DFT results

At the r²SCAN level, the Σ7 (321)[-111] symmetric tilt grain boundary in fcc Au (uniaxial strain along the GB normal at 0 K with no lateral strain, 44-site bicrystal supercell, shortest dimension 5.1 Å, 12 Å between GBs, E_cut = 450 eV, zero strain at the clean bicrystal length, positive in tension) shows a normal stress at 0% elongation of -0.2 GPa, a normal stress at 3% elongation of 4.1 GPa, a normal stress at 6% elongation of 7.2 GPa, a normal stress at 9% elongation of 9.2 GPa, a normal stress at 12% elongation of 9.9 GPa and a normal stress at 15% elongation of 10.3 GPa.
At the LAK on r²SCAN geometries level, Al-substituted 4H-SiC (P63mc, 2.08% of Si atoms replaced, dopant density 1.0×10²¹ cm⁻³) (ordered array of neutral impurities on hexagonal (h) sites, 4 nearest-neighbor C, pure host's r2SCAN lattice, local symmetry 3m, spin-orbit coupling neglected) (remark: not checked against measurements; another form is close in energy, and other methods may prefer it) shows a no. of itinerant holes per dopant atom of 1.
According to GGA-PBEsol, magnesium and tantalum co-doped AlN, hexagonal BN-like polymorph with planarity enforced, 25% and 12.5% of cation sites respectively (lattice-matched in plane to wurtzite (0001), biaxially strained by +2%, one SQS supercell (Al₃₀Mg₁₂Ta₆N₄₈)) (remark: not checked against measurements) has a lattice parameter a of 3.291 Å and a unit-cell edge c of 4.368 Å.
According to LAK on r²SCAN geometries, an O atom (bonded to 1 In, 1 Ga and 1 Zn at 1.81 to 2.04 Å) in InGaZnO₄ in a low-density amorphous state at 5.24 g/cm³ (pristine, quenched model 7) (remark: such values missed their lab check; a learned potential made the glass) has a ¹⁷O NMR quadrupolar coupling parameter C_Q of 5.26 MHz.
At the GGA-PBEsol level, interstitial K in C in Fd-3m (in the lowest form on its migration path) (remark: a doubtful electronic state; the same calculation in r2SCAN missed its lab check) shows a lowest principal value of the force dipole tensor at defect charge q = +1, Fermi level at the top of the valence band (positive when it dilates the crystal) of 17.6 eV, a median eigenvalue of Pij for q = +1 and EF = Ev (positive = lattice expansion) of 17.6 eV and a largest elastic dipole eigenvalue at charge +1, Fermi energy at the valence-band maximum (positive if the lattice expands) of 115.4 eV.
According to HSE06//r²SCAN+rVV10, the removal of one surface atom as SiH2(g) on H-saturated Si(110) (one H bonded to each top Si atom) after 3.2 H per nm² has been adsorbed (1.25 nm² surface cell) (remark: not checked against measurements; a rebuilt layer, which a real surface needn't reach; an upper bound) has a lowest-energy removal cost among the sites examined, any ligands taken off the surface of 2.70 eV.
According to HSE06 ΔSCF on r²SCAN+rVV10 geometries, a C atom (in C6MoO6; bonded to O and Mo; 2.2 Å above the adsorbate-free surface's top heavy atom; one of 4 alike) of reacted Mo(CO)6 (turned into C6H2MoNO6 (with NH2 from the slab, on Si)) on amorphous Si3N4 with 4.3 NH2 and 4.3 NH per nm² (coverage 0.86 per nm²) (remark: not checked against measurements; one small patch, and a learned potential made the glass; the surface is metastable, as it has a lower form; other products may be lower) has a core-level C 1s binding-energy shift (relative to C bonded to O and Mo in gaseous hexacarbonylmolybdenum) of -2.64 eV.
At the binary-encounter-Bethe (BEB) theory on Hartree-Fock orbitals with an ωB97M-V threshold level, gaseous SiH(NiPr2) (name: (diisopropylamido)hydridosilicon) (remark: not checked against measurements) shows a total electron ionization cross section at 70 eV of 21.5 Å², a total electron ionization cross section at 100 eV of 20.8 Å², a total electron ionization cross section at 200 eV of 16.3 Å², a total electron ionization cross section at 500 eV of 9.44 Å² and a total electron ionization cross section at 1000 eV of 5.69 Å².
At the r²SCAN level, a Ga atom (bonded to 6 O; to 5 O without the defect; 3.82 Å from the defect) at an O vacancy holding one H (charge -1; as H on metal; the missing O was bonded to 2 Ga and 1 Zn; nearest metals Ga at 1.4 Å, Zn at 1.5 Å, Ga at 2.1 Å, Zn at 3.1 Å and Ga at 3.3 Å) in amorphous Ga-Zn oxide (Ga:Zn = 2:1) (remark: not checked against measurements; a learned potential made the glass; metals trap two of the electrons, and in HSE06 such forms are almost never as stable as charge +1; without the cell's charged background, about 0.2 eV higher per unit of positive charge; with the core hole its sign may differ) shows an initial-state ΔBE(Ga 1s) vs. the Ga mean in the defect-free film of -0.28 eV and a ΔEB(Ga 1s, initial state) with respect to the same site in the defect-free cell of -0.19 eV.
According to GGA-PBEsol, Ag diffusion within the Σ5 symmetric tilt grain boundary with (210) boundary plane and [001] tilt axis in fcc Cu (remark: the same calculation in r2SCAN missed its lab check) has a solute segregation energy from the preferred site in bulk copper (negative for binding) of -0.56 eV.
According to r²SCAN on r²SCAN+rVV10 geometries, a surface O atom (bonded to Si, and to Hf of the adsorbate; 0.3 Å below the adsorbate-free surface's top heavy atom) beside the adsorbed product of the step Hf-O-H* + Ti(OMe)4 → Hf-O-Ti(OMe)3* + MeOH (earlier: HfCl4 binds at O-H and loses Cl as HCl, then H2O replaces the grafted group's Cl with OH, releasing HCl (three times)) on α-cristobalite SiO₂(101) slab with single (Q3) silanols at a coverage of 4.9 nm⁻² (surface concentration Γ = 0.61 nm⁻²) (remark: the product may have lower forms) has a Bader charge on O in the ground state of -1.47 e and a Bader charge on O in the core-hole state, including the charge of the hole of -0.83 e.
At the transition-state theory on optB88-vdW//r²SCAN+rVV10 level, the reaction C2H3O2* + H2O → AcOH + OH* at a full inhibitor layer of acetic acid (bound by AcOH → C2H3O2* + ½ H2; 7.6 per nm²) on clean Ru(0001) surface (10 Pa gas pressure, 1.57 nm² cell) (remark: r2SCAN+rVV10 missed its lab check on layers' densities and losses) shows a log10 of the backward rate constant (s⁻¹) at 250 °C of 12.6, an Arrhenius activation energy for desorption of the gaseous product at 250 °C of 0.79 eV, a base-10 logarithm of the product desorption rate constant in s⁻¹ at 250 °C of 11.6 and a lg of the reactive collision probability at the surface at 250 °C of -12.2.
According to HSE, interstitial O in amorphous In-Ga-Zn oxide (In:Ga:Zn = 3:1:1) (at a site where it rests at charge 0 as a peroxide ion, with O bonded to Zn at 2.01 Å, Zn at 2.01 Å, Zn at 2.09 Å, and O bonded to Zn at 1.95 Å, In at 2.42 Å, Zn at 2.46 Å) (remark: a learned potential made the glass; not checked against measurements, and a related check on crystals missed; one site in one model) has a (0/−2) defect level above the top of the valence band of 1.62 eV.
According to LAK on r²SCAN geometries, an O atom (bonded to 1 In and 3 Ga; 2.67 Å from the defect) at an O vacancy holding one H (charge -1; as H on metal; the missing O was bonded to 3 Ga; nearest metals Ga at 1.6 Å, In at 1.8 Å, Ga at 2.1 Å, Ga at 3.1 Å and Ga at 3.4 Å) in amorphous InGaO_x (In/Ga = 1/5) (remark: such values missed their lab check; a learned potential made the glass; metals trap two of the electrons, and in HSE06 such forms are almost never as stable as charge +1) has a ¹⁷O NMR quadrupolar coupling parameter C_Q of 2.12 MHz.
According to RPA@PBEsol on r²SCAN+rVV10 geometries, the intermediate structure of parallel bilayer MoS₂ halfway between the AbA BcB and AbA CaC configurations (stacking listed bottom to top, anions in uppercase) (remark: not checked against measurements; sensitive to the layer spacing, which this method didn't relax) has a stacking energy relative to AbA BcB of 13.30 meV per unit cell.
According to rev-vdW-DF2, the decomposition of surface-bound SiHCl to surface-bound SiCl and hydrogen adatom on Rh(111) (remark: not checked against measurements) has a reaction energy with each species adsorbed separately of -0.71 eV.
According to RPBE//rev-vdW-DF2, CH₃CH₂CH₂* → CH₃CH₂CH* + H* on C49 TiSi₂(021) (Si-terminated, a < c < b setting) has an activation energy from the adsorbed reactant of 1.06 eV.
According to HISS, a silicon dangling bond back-bonded to three silicon atoms near the interface of Al₂O₃ with Si(001) (0.9 Å into the Si from interface 1, the upper (001) face of Si against Al2O3, total charge 0, reaction: Si-H + H2O → Si-OH + H2) (remark: one path at one site in one model; an end point may not be fully relaxed; not checked against measurements) has an initial-state energy relative to the isolated neutral passivated site and gas-phase H₂O of 0.24 eV.
According to r²SCAN+rVV10, the etch reaction ZnF2(s) + 2 C2H6(g) → Zn(C2H5)2(g) + 2 HF(g) of ZnF₂ bulk phase in P42/mnm has a ΔE_rxn per atom removed (overall reaction) of 4.88 eV.
At the B2GP-PLYP-D3(BJ)//ωB97X-D3(BJ) level, gaseous CuCl(C2H4) (name: chloro(ethylene)copper) (remark: not checked against measurements) shows a first vertical ionization energy of 9.53 eV, a vertical electron affinity of 0.04 eV, an adiabatic electron affinity of 0.44 eV and a VDE (anion) of 1.25 eV.
At the LAK on r²SCAN geometries level, a Ga atom (bonded to 4 O; 3.45 Å from the defect) at an O vacancy holding one H (charge +1; as H on metal; the missing O was bonded to 1 In, 1 Ga and 2 Zn; nearest metals Ga at 1.8 Å, Zn at 1.9 Å, In at 2.4 Å, Zn at 2.6 Å and Ga at 3.6 Å) in amorphous InGaZnO_x (In/Ga/Zn molar ratio 1/3/2) (remark: such values missed their lab check; a learned potential made the glass) shows a ⁷¹Ga C_Q of 19.8 MHz.
At the r²SCAN+rVV10 level, the reaction Si-H + NH3 → Si-NH2 + H2 of one molecule with one Si-H bond in hydrogenated a-SiCN containing 21 atom % H (Si₄₆N₃₂C₂₆H₂₈ supercell) (at one 1.49 Å bond picked for a low transition state, with the attacked Si bonded to 1 H and 3 N, and the leaving H to 1 Si, with the molecule beside it, before it reacts) (remark: the glass is a bond-switching model) shows a distance between the attacked Si and the leaving H of 1.49 Å, a distance from the molecule-derived N to the attacked Si site of 3.98 Å, a N(molecule)–H(transferred) distance of 1.02 Å and a d(H_leaving–H_transferred) of 4.13 Å.
According to r²SCAN, the complex formed by interstitial fluorine and interstitial oxygen in 4H-SiC (energetically preferred configuration in each charge state) (remark: not checked against measurements) has a (+1/−1) defect level above the top of the valence band of 0.64 eV, a pressure coefficient of the (+1/-1) transition level relative to the valence band maximum of -1 meV/GPa and a shift per unit pressure of the (+1/-1) trap depth measured from the conduction band edge, EC − ET of 3 meV/GPa.
According to r²SCAN, an extra Ta atom in amorphous Ti42C17N41 (relaxed from the largest voids, mean over sites) (remark: this method missed its lab check; a learned potential made the glass; some hops don't start from their lowest state; single hops understate the barrier to diffusion) has a lowest single-hop migration barrier of 1.23 eV and an E_sol at the TS of the minimum-barrier hop (vs. bulk Ta) of 0.98 eV.
At the LAK level, SrNi₁₂B₆ in R3̄m, no. 166 (crystal structure from r2SCAN) shows a ρλ along the a axis at constant λ of 14.2 ×10⁻¹⁶ Ω m², a product of bulk resistivity and electron mean free path for current along c, with constant mean free path of 14.1 ×10⁻¹⁶ Ω m² and a constant-mean-free-path ρλ (harmonic mean over the three principal axes) of 14.1 ×10⁻¹⁶ Ω m².
At the LDA level, HfO₂ in space group Pca2₁ (No. 29) ((111) film, -3% biaxial strain, homogeneous switching via the tetragonal phase) (remark: the same calculation in r2SCAN+rVV10 missed its lab check; the tetragonal structure is distorted; real films switch at far lower fields) shows an intrinsic Ec from the steepest slope of the path (forward) of 13.0 MV/cm and a theoretical intrinsic coercivity from the steepest slope of the polarization-reversal path, backward of 12.9 MV/cm.
At the CCSD(T)//ωB97X-D3(BJ) level, the gas-phase dissociation GeBr2I2 → GeBrI2 + Br (remark: not checked against measurements) shows an energy required to break the bond at T = 0 K of 2.97 eV.
According to RPBE//rev-vdW-DF2, SiClF₃(ads) → SiF₃(ads) + Cl(ads) on Si-terminated RhSi(011) (MnP type, axes b < a < c) (remark: not checked against measurements) has a reaction energy with each species adsorbed separately of -0.91 eV.
According to r²SCAN+rVV10, a free-standing (100) film of 6 cation layers cut from monoclinic (P21/c) ZrO2 (with 2 H2O taken up on each face per 28 Å² cell) (remark: not checked against measurements) has an effective coordination number (ECoN) of cation layer 1, counted from the surface (average of the two surfaces) of 6.6, an effective coordination number (ECoN) of cation layer 2, counted from the surface (average of the two surfaces) of 6.7 and an effective coordination number (ECoN) of cation layer 3, counted from the surface (average of the two surfaces) of 6.7.
At the HSE06 (partly with r²SCAN force constants) + T-matrix and Boltzmann transport level, silver on the aluminum site in alpha-Al₂O₃ (defect charge -2, with off-site relaxation of Ag, no phonon scattering by electrons or holes, mean over crystal directions) (remark: the same calculation in r2SCAN missed its lab check on dopants that give free carriers; the defect's scattering is probably a little low; may not be converged in the phonon mesh) shows a critical defect density nc for a 10% loss of lattice thermal conductivity (LTC) at 300 K of 1.5e+19 cm^-3 and a critical defect density nc for a 50% loss of lattice thermal conductivity (LTC) at 300 K of 2.5e+20 cm^-3.
At the r²SCAN level, N on O's site in β-Ga2O3 in C2/m (on the O site with 3 Ga neighbours at a mean 1.87 Å, net spin 0 μB at charge +1 and 1 μB at charge 0) shows a generalized coordinate change ΔQ, charge states +1/0 of 4.09 amu^½ Å and a maximum displacement of any atom between the q = +1 and q = 0 geometries of 0.57 Å.
According to optB88-vdW//rev-vdW-DF2, the reaction Al(CH3)2F* → Al(CH3)F* + CH3* on Al-terminated Al3Ta(110) (remark: the same calculation in rev-vdW-DF2 missed its lab check; the saddle has no imaginary mode on a rigid slab) has an activation energy from the adsorbed reactant of 0.49 eV and an energy of the activated complex relative to the reactant in the gas phase of -1.05 eV.